1. monoclinic ordered HfTa0.25Nb0.75N2 (space group Pm), point defect Ta_Nb^0 (site 1 of 3), 32-site supercell, all Δμ = 0 relative to the elemental phases: MACE-MPA-0 (machine-learned potential) ΔEf 0.11 eV